First-principles data

Experiment gives unstrained CoAl (Pm-3m) a resistivity of 16.6 μΩ cm. B2 cobalt monoaluminide in Pm-3m, cubic ((001) in-plane biaxial strain of -1.5%) was studied in PBEsol, where its resistivity at 300 K equals 4.3 μΩ cm.